[PW91] HfSSe, Vac_Se^0 defect in a sheet, 36-site supercell (remark: doubtful): workfunction = 4.83 eV
[PBE+D3(BJ)] monoclinic W2MoS3Se3 (Cm, No. 8), isolated sheet, 2L (remark: doubtful): E_vac − E_VBM = 4.89 eV
[DFT (PBE)] NiAl, (110)-oriented film, ca. 8 Å thick: electronic density of states near the Fermi level (within about 0.2 eV) = 0.507 states/eV per atom
[mBJ] Mg3ZnO4 (Pm-3m), Ag substituting for Zn, 1 in 4 (remark: doubtful): net μ_spin per cell = 1 μ_B, maximum local spin moment = 0.348 μ_B
[DFT (PBE)] In3Ga3Al2N8 (Pm): volume = 12.9 Å^3/atom
[DFT (PBE)] tetragonal B2PN (P-4m2, No. 115), O_P defect, sublattice concentration 1/8: substitution energy E_sub = -2.43 eV
[DFT (r2SCAN)] tetragonal Ru8CuAl7 (I4/mmm, No. 139), In_Al defect (site 2 of 3), sublattice concentration 1/14: lattice parameter along the a axis = 8.475 angstrom, c-axis lattice parameter = 5.978 angstrom, avg. dopant–NN distance (8 neighbors) = 2.659 angstrom, lattice volume change on a per-atom basis = 1.698 %
[DFT (PBEsol)] trigonal PbSn2Se3 (P-3m1, No. 164): volume = 26.8 Å^3/atom